wurtzite GaN in P63mc, Mn on Ga's site next to Zn on Ga's site, charge +1, spin 1, about Cs symmetry, nucleus: Mn with 4 N at 1.75 to 1.83 Å, part of the defect and with the most spin
functional: DD-PBE0 on HSE06 geometries
remark: transition-metal guests' couplings missed their lab check; the orbital term is left out, and may be large
isotropic ⁵⁵Mn HFC a_iso: -79.2 MHz
⁵⁵Mn anisotropic hyperfine coupling b (A∥ = a + 2b): -14.0 MHz